the gas-phase dissociative ionization e⁻ + GeCl(NMe2)2 → Ge(NMe2)2⁺ + Cl + 2 e⁻ | PBE0-D3(BJ)//ωB97X-D3(BJ) (remark: not checked against measurements) | minimum energy thermochemically required for the reaction at 0 K: 9.55 eV
Br⁻ formation from gaseous CrO2Br2 by electron-induced ion-pair dissociation, leaving CrO2Br⁺ | B2GP-PLYP-D3(BJ)//ωB97X-D3(BJ) (remark: not checked against measurements; a ground state's spin is unsure) | minimum energy thermochemically required for the reaction at 0 K: 9.47 eV
gas-phase dissociative electron attachment e⁻ + NEt3 → CH3CHN(CH2CH3)2⁻ + H, parent molecule: triethylamine | PBE0-D3(BJ)//ωB97X-D3(BJ) (remark: not checked against measurements) | minimum energy thermochemically required for the reaction at 0 K: 4.01 eV
gas-phase dissociative electron attachment e⁻ + Si(NsBu2) → Si⁻ + NsBu2 | ωB97M-V//ωB97X-D3(BJ) (remark: not checked against measurements) | minimum energy thermochemically required for the reaction at 0 K: 2.52 eV
the gas-phase dissociative ionization e⁻ + C2F3I → CFI⁺ + CF2 + 2 e⁻, parent molecule: trifluoroiodoethylene | B2GP-PLYP-D3(BJ)//ωB97X-D3(BJ) (remark: this method's mean absolute error is over its lab check's limit) | minimum energy thermochemically required for the reaction at 0 K: 13.02 eV
the gas-phase dissociative ionization e⁻ + Cu(CO)3 → Cu(CO)2 + CO⁺ + 2 e⁻ | ωB97M-V//ωB97X-D3(BJ) (remark: not checked against measurements) | minimum energy thermochemically required for the reaction at 0 K: 15.04 eV
dissociative electron attachment to gas-phase GaCl3(OH2) yielding Cl⁻ and GaCl2(OH2) | ωB97M-V//ωB97X-D3(BJ) (remark: not checked against measurements) | minimum energy thermochemically required for the reaction at 0 K: 0.72 eV
the gas-phase ion-pair formation e⁻ + InH(NEtMe) → In(NEtMe)⁺ + H⁻ + e⁻ | B2GP-PLYP-D3(BJ)//ωB97X-D3(BJ) (remark: not checked against measurements) | minimum energy thermochemically required for the reaction at 0 K: 7.23 eV
Br⁻ formation from gaseous ZnFBr by electron-induced ion-pair dissociation, leaving ZnF⁺ | PBE0-D3(BJ)//ωB97X-D3(BJ) (remark: not checked against measurements) | minimum energy thermochemically required for the reaction at 0 K: 10.05 eV
the gas-phase dissociative ionization e⁻ + AsFBr → AsF⁺ + Br + 2 e⁻ | ωB97M-V//ωB97X-D3(BJ) (remark: not checked against measurements) | minimum energy thermochemically required for the reaction at 0 K: 11.90 eV
RuBr2⁺ + O + 2e⁻ channel in electron ionization of gaseous RuOBr2 | ωB97M-V//ωB97X-D3(BJ) (remark: not checked against measurements; a ground state's spin is unsure) | minimum energy thermochemically required for the reaction at 0 K: 13.50 eV
H⁻ formation from gaseous CoHCl by electron-induced ion-pair dissociation, leaving CoCl⁺ | B2GP-PLYP-D3(BJ)//ωB97X-D3(BJ) (remark: not checked against measurements) | minimum energy thermochemically required for the reaction at 0 K: 10.81 eV
gas-phase EI fragmentation pathway SnFI3 + e⁻ → SnFI2 + I⁺ + 2e⁻ | r²SCAN-D4//ωB97X-D3(BJ) (remark: not checked against measurements) | minimum energy thermochemically required for the reaction at 0 K: 12.62 eV
gas-phase dissociative electron attachment e⁻ + MoCpCl(CO)2 → MoCp(CO)2 + Cl⁻ | PBE0-D3(BJ)//ωB97X-D3(BJ) (remark: not checked against measurements; a ground state's spin is unsure) | minimum energy thermochemically required for the reaction at 0 K: 0.38 eV
the gas-phase ion-pair formation e⁻ + MoPhCl5 → MoPhCl4⁺ (rearranged) + Cl⁻ + e⁻ | PBE0-D3(BJ)//ωB97X-D3(BJ) (remark: not checked against measurements) | minimum energy thermochemically required for the reaction at 0 K: 5.28 eV
gas-phase dissociative electron attachment e⁻ + FeCpCl(CO)2 → FeCp(CO)2 + Cl⁻ | B2GP-PLYP-D3(BJ)//ωB97X-D3(BJ) (remark: not checked against measurements; spin-contaminated) | minimum energy thermochemically required for the reaction at 0 K: -0.73 eV
gas-phase dissociative ionization e⁻ + FeCpCl(CO)2 → FeCpCl(CO)⁺ + CO + 2 e⁻ | ωB97M-V//ωB97X-D3(BJ) (remark: not checked against measurements) | minimum energy thermochemically required for the reaction at 0 K: 8.40 eV
gas-phase dissociative ionization e⁻ + NHSiMe3 → SiMe3 + NH⁺ + 2 e⁻, parent molecule: trimethylsilylaminyl radical | r²SCAN-D4//ωB97X-D3(BJ) (remark: not checked against measurements; a ground state's spin is unsure) | minimum energy thermochemically required for the reaction at 0 K: 17.47 eV
gas-phase dissociative attachment (e + RuI(CO)3 → CO + RuI(CO)2⁻) | B2GP-PLYP-D3(BJ)//ωB97X-D3(BJ) (remark: not checked against measurements) | minimum energy thermochemically required for the reaction at 0 K: -1.78 eV
gas-phase dissociative ionization e⁻ + RhCp(N2) → RhCp + N2⁺ + 2 e⁻ | r²SCAN-D4//ωB97X-D3(BJ) (remark: not checked against measurements; a ground state's spin is unsure) | minimum energy thermochemically required for the reaction at 0 K: 16.77 eV
the gas-phase dissociative electron attachment e⁻ + CrO2(NH2)2 → CrO(NH2)2⁻ + O | B2GP-PLYP-D3(BJ)//ωB97X-D3(BJ) (remark: not checked against measurements; the double hybrid and the other functionals disagree; a structure keeps a stray imaginary mode) | minimum energy thermochemically required for the reaction at 0 K: 5.29 eV
the gas-phase ion-pair formation e⁻ + GeH2(NMe2)2 → GeH2(NMe2)⁺ + NMe2⁻ + e⁻ | r²SCAN-D4//ωB97X-D3(BJ) (remark: not checked against measurements) | minimum energy thermochemically required for the reaction at 0 K: 8.81 eV
gas-phase dissociative ionization e⁻ + InHMe2 → InMe2 + H⁺ + 2 e⁻ | r²SCAN-D4//ωB97X-D3(BJ) (remark: not checked against measurements) | minimum energy thermochemically required for the reaction at 0 K: 16.49 eV
gas-phase dissociative electron attachment e⁻ + InMe2Et → InMe2 + C2H5⁻ | B2GP-PLYP-D3(BJ)//ωB97X-D3(BJ) (remark: not checked against measurements) | minimum energy thermochemically required for the reaction at 0 K: 2.76 eV